Calculated properties

CsZnAs [P63/mmc], neutral F interstitial, 24-atom simulation cell, with respect to the elemental phases; BEEF-vdW (remark: doubtful: it includes the strain energy of another functional's geometry); formation energy E_f -3.63 eV
CaRhAsF [P4/nmm], neutral vacant F site, 32-atom simulation cell, with respect to the elemental phases; DFT-PBEsol; formation energy E_f 5.68 eV
Hf3Au5 [P4/mmm], neutral Au antisite on the Hf site (10-fold site), 32-atom supercell, Au-rich conditions; DFT (r2SCAN); formation energy E_f 0.00 eV
InGa5PAs5 [Pm], neutral F interstitial, 24-atom cell, from the pure elements; hybrid DFT (HSE06) (remark: doubtful: it includes the strain energy of another functional's geometry); formation energy E_f -1.30 eV